Computed values

(110)-oriented CsYTe4 surface in P4/nmm by r2SCAN+rVV10 -> surface energy 0.32 J m-2
(10-11)-oriented Ba6Sr4V6O25 surface in P3 by r2SCAN -> surface energy 0.66 J m-2